According to ωB97M-V//r²SCAN+rVV10 with a CCSD(T) cluster correction, the reaction SiH2Cl* → SiH* + HCl(g) (elimination from an adsorbed fragment; the group's Cl leaves with one of its own H atoms) at the two atoms of one dimer (Si-SiH2Cl and Si-H) on otherwise H-covered Si(001)-2×1 (2.36 nm² cell) (remark: not checked against measurements) has a barrier height with respect to the start of the path of 3.17 eV and an E_a,rev (from adsorbed products) of 0.45 eV.

At the r²SCAN level, GaAs (space group F-43m) doped with Si to 1.4×10²¹ cm⁻³ (6.25% substitution of Ga) (periodic array of neutral dopants, at the undoped r2SCAN lattice) (remark: rough, as the carriers share unlike valleys) shows an average relative change in lattice parameter for an unconstrained cell of 0.179 % and a ratio of linear lattice strain to dopant concentration, ε/N of 1.30 Å³.

According to harmonic transition-state theory on r²SCAN+rVV10//rev-vdW-DF2, the reaction Rh(acac)3* → Rh(CH3C(O)CHC(CH2)O)(acac)2* + H* on Rh(111) precovered with 0.6 acac per nm² (1.57 nm² cell, acac: acetylacetonate) (remark: the same calculation in rev-vdW-DF2 missed its lab check on clean surfaces' barriers; any barrier to entering the layer is left out; the slab's lower magnetic state isn't used; may be too fast, as any rise to the separated fragments isn't counted) has a log10 of the reactive sticking probability at 300 °C, assuming no blocking by the layer of 0.0.

According to harmonic transition-state theory on r²SCAN+rVV10//rev-vdW-DF2, MeC(NMe)2* + HCOOH* → MeC(NMe)(NHMe)* + HCOO* on Ni(111) (HMe-amd: N,N'-dimethylacetamidine, Me-amd: N,N'-dimethylacetamidinate) (remark: the same calculation in rev-vdW-DF2 missed its lab check on barriers) has a log₁₀(k_1/s⁻¹), forward step, per site with θ = 1 for each adsorbed reactant, T = 200 °C of 7.7, a log₁₀(k_1/s⁻¹), forward step, per site with θ = 1 for each adsorbed reactant, T = 300 °C of 8.4, a log₁₀(k_1/s⁻¹), forward step, per site with θ = 1 for each adsorbed reactant, T = 400 °C of 8.9 and a log10 of the reverse reaction rate per site in s⁻¹ at unit coverages and 300 °C of 5.9.

According to r²SCAN, an In atom (bonded to 5 O; to 4 O without the defect; 3.43 Å from the defect) at interstitial H (charge +1; as a hydroxyl; nearest metals Zn at 2.4 Å, Zn at 2.4 Å, In at 2.7 Å, In at 3.4 Å and Ga at 3.5 Å) in amorphous multicomponent oxide with In, Ga and Zn cations in a mole ratio of 2:2:1 (remark: not checked against measurements; a learned potential made the glass; without the cell's charged background, about 0.2 eV higher per unit of positive charge; with the core hole its sign may differ) has an In 1s BE shift (initial state only) vs. mean In BE of the defect-free film of 0.04 eV and an initial-state In 1s core-level shift (CLS) from the same atom's binding energy in the pristine structure of 0.02 eV.

According to rev-vdW-DF2, CHCHCH on the mixed hafnium/nitrogen-terminated HfN (100) surface (remark: the program warned about an electronic state) has a shortest C–Hf bond length between adsorbate and surface of 2.26 Å, a longest intra-adsorbate C-H bond length of 1.11 Å and an intramolecular C–C bond length of the adsorbed species of 1.42 Å.

At the CCSD(T)//ωB97X-D3(BJ) level, gaseous SiH2=NH (name: silanimine) (remark: not checked against measurements) shows a vertical detachment energy of the anion of 0.99 eV.

At the ωB97M-V//ωB97X-D3(BJ) level, the gas-phase ion-pair formation e⁻ + W(NtBu)(NMe2)2 → W(NtBu)(NMe2)⁺ + NMe2⁻ + e⁻ (remark: not checked against measurements; a ground state's spin is unsure; spin-contaminated) shows a thermochemical onset at 0 K of 9.76 eV.

According to r²SCAN+rVV10, polar orthorhombic (Pca21) Hf0.5Zr0.5O2 with Ce on 6.25% of the cation sites ((111) film at -3% biaxial strain, one quasi-random Hf15Zr15Ce2O64 cell) has a mass density of 8.443 g/cc and an effective polar optical phonon frequency of 314 cm^-1.

At the ωB97M-V//ωB97X-D3(BJ) level, gaseous Mo(NtBu)2(OH)2 (name: bis(tert-butylimido)dihydroxomolybdenum) shows an energy of the relaxed cation relative to the cation at the neutral geometry of -0.84 eV.

According to r²SCAN ΔSCF on r²SCAN+rVV10 geometries, a surface Ti atom (bonded to 5 N, and to Cl of the adsorbate; 0.1 Å below the adsorbate-free surface's top heavy atom; one of 3 alike) beside intact adsorbed AlCl3 on clean TiN(100) surface (coverage 0.86 per nm²) (remark: its lab check passed, but had no case like this) has a Ti 2p3/2 core-level shift with respect to the substrate line of 0.06 eV, a Ti 2p3/2 XPS shift due to initial-state effects, measured from the substrate's own peak of 0.15 eV and a relaxation contribution to the Ti 2p3/2 chemical shift with respect to the substrate peak of -0.09 eV.

At the HSE06 (partly with r²SCAN force constants) + T-matrix and Boltzmann transport level, Sn_{P} in zinc-blende BP (charge -1, no free-carrier scattering) (remark: the same calculation in r2SCAN missed its lab check on dopants that give free carriers) shows a phononic thermal conductivity at room temperature with 1 × 10¹⁷ defects per cubic centimeter of 528 W/m·K, a 300 K lattice thermal conductivity at a defect density of 1E18 cm-3 of 483 W/m·K, a κ_L at room temperature with 1 × 10¹⁹ defects/cm³ of 350 W/m·K, a 300 K lattice thermal conductivity at a defect density of 1E20 cm-3 of 161 W/m·K and a lattice part of the thermal conductivity at room temperature with 1 × 10²¹ defects per cm³ of 49.9 W/m·K.